Simulation summary

| Compound | Space group | System | measured | Method | Remark | Result |
|---|---|---|---|---|---|---|
| orthorhombic Ni3P3V | Pbca | - | - | r2SCAN+rVV10 | the magnetic order is undecided | maximum local magnetic moment 0.18 μ_B; magnetisation μ0M 0.00 T; Fermi-level spin polarization magnitude 0.00 %; energy gain of the FM state over the most stable alternative spin configuration 0.0 meV per magnetic atom |
| tetragonal MnNTi | P4/nmm | double counting: following, bands: r2scan, kelvin: 600 | - | r2SCAN+DMFT at 600 K, paramagnetic | - | DMFT spectral gap in the paramagnetic state 0.0 eV; largest long-time local moment (z component, paramagnetic DMFT) 0.80 μ_B; largest equal-time local moment ⟨m_z²⟩^(1/2) from dynamical mean-field theory (DMFT) 2.21 μ_B |
| ZnMoF5 | I-4 | - | - | r2SCAN+U | - | D_calc 4.29 g cm⁻³ |
| hexagonal MnN2W | P6_3/mmc | - | - | r2SCAN | - | maximum local magnetic moment 3.99 μ_B; magnetisation μ0M 0.00 T; energy gain of the FM state over the most stable alternative spin configuration -151 meV per magnetic atom |
| rhombohedral Mn3Ti2Zr | R3m | (10-11)-oriented surface | - | r2SCAN | - | surface energy 1.9 J m-2 |
| hexagonal La5Pb3Ru | P6_3/mcm | - | - | r2SCAN | the magnetic order is undecided | maximum local magnetic moment 0.12 μ_B; magnetisation μ0M 0.02 T; Fermi-level spin polarization magnitude 5 %; energy gain of the FM state over the most stable alternative spin configuration 0.4 meV per magnetic atom |
| monoclinic PdSb3V3 | C2/m | - | - | r2SCAN+rVV10 | - | total magnetic moment per atom 0.2 Bohr magnetons per atom |
| hexagonal NV | P6_3/mmc | (20-23)-oriented surface | NV (Fm-3m): work function 3.56 eV | r2SCAN | - | work function 4.0 eV |
| trigonal Cr2Mn | P-3m1 | (02-21)-oriented surface | - | r2SCAN+rVV10 | - | work function 4.2 eV |
| triclinic Ge3O5 | P1 | - | - | r2SCAN | - | atomic volume 14 A^3/atom |
| LaRuF7 | Pna21 | - | - | r2SCAN+rVV10 | - | atomic volume 13 A^3/atom |
| monoclinic AlN2O6P3 | C2 | - | - | r2SCAN+rVV10 | - | G-modulus 46 GPa; Young's modulus 93 GPa |
| monoclinic Co3In2P4 | Pm | - | - | r2SCAN+rVV10 | the magnetic order is undecided | maximum local magnetic moment 0.32 μ_B; magnetisation μ0M 0.04 T; Fermi-level spin polarization magnitude 15 % |
| orthorhombic Si8V2W5 | Cmme | non-spin-polarized | - | r2SCAN | - | formation energy from the elements -0.1 eV atom⁻¹ |
| monoclinic Li4Nb2Ni3O16Pd3 | Cm | - | - | r2SCAN+DMFT at 600 K, paramagnetic | - | largest equal-time local moment ⟨m_z²⟩^(1/2) from dynamical mean-field theory (DMFT) 1.90 μ_B; largest long-time local moment (z component, paramagnetic DMFT) 1.86 μ_B; Eg (DMFT, paramagnetic) 1.6 eV |
| monoclinic FFe3NiO5 | C2 | - | - | the RPA on the spins' coupling (on r2SCAN+U's orbitals) | - | RPA energy difference ΔE = E(AFM) − E(FM) -196 meV per magnetic atom |
| triclinic AlB3Ga2 | P-1 | - | - | r2SCAN | - | atomic volume 13 A^3/atom |
| LiBe4H5(BH4)4 | I4 | - | - | r2SCAN | - | formation energy from the elements -0.1 eV atom⁻¹ |
| trigonal BGaMo | P-3m1 | - | - | r2SCAN | - | D_calc 7.80 g cm⁻³; atomisation energy per atom 5.17 eV atom⁻¹; N(EF) 0.386 per eV per atom |
| trigonal As3CoCuMgZn2 | P-3m1 | - | - | r2SCAN+rVV10 | - | maximum local magnetic moment 1.76 μ_B; magnetisation μ0M 0.00 T; Fermi-level spin polarization magnitude 0.00 %; energy gain of the FM state over the most stable alternative spin configuration -25 meV per magnetic atom |
| rhombohedral Ti15MnC15H | R-3m | - | - | r2SCAN | - | G-modulus 183 GPa; Young's modulus 440 GPa |
| GeSi2O2 | P2221 | - | - | r2SCAN | - | formation energy from the elements -1.8 eV atom⁻¹ |
| Re3Fe4Pd | P-6m2 | (10-10) surface | - | r2SCAN | - | surface energy 2.4 J m-2 |
| CaMn6SiO12 | I41/acd | - | - | r2SCAN+U | - | formation energy from the elements -2.4 eV atom⁻¹ |
| monoclinic Li2PtS3 | C2/m | - | - | r2SCANh | - | atomic volume 16 A^3/atom |
| orthorhombic La2P4Zn3 | Pmc2_1 | - | - | r2SCAN+rVV10 | - | formation energy from the elements -1.0 eV atom⁻¹ |
| cubic ordered Zn3Sb0.5As1.5 | Ia-3 | - | - | HSE06+D3 | - | total magnetic moment per atom 0.0 Bohr magnetons per atom |
| orthorhombic Co3RhSi2 | Pmn2_1 | - | - | r2SCAN | - | D_calc 8.25 g cm⁻³; decomposition energy (negative if stable) 12 meV/atom; atomisation energy per atom 5.27 eV atom⁻¹; N(EF) 0.42 per eV per atom |
| tetragonal BMn2 | I4/mcm | - | - | r2SCAN, under hydrostatic pressure | - | bulk modulus under hydrostatic pressure 222 GPa |
| tetragonal SiTiV2 | P4_2/mmc | - | - | PBEsol | - | total magnetic moment per atom 0.0 Bohr magnetons per atom |
| rhombohedral InSbTeZn | R-3m | - | - | r2SCAN+rVV10 | - | D_calc 5.60 g cm⁻³; decomposition energy (negative if stable) 158 meV/atom; atomisation energy per atom 2.62 eV atom⁻¹; N(EF) 0.21 per eV per atom |
| tetragonal O4Sn2Zr | I4/mmm | - | - | r2SCAN | - | calculated electronic band gap 1.4 eV |